[DFT-PBE] O4TaTi (Cmmm), (010) facet, film 3.4 angstroms in thickness: highest spin moment of any atom = 0.791 μ_B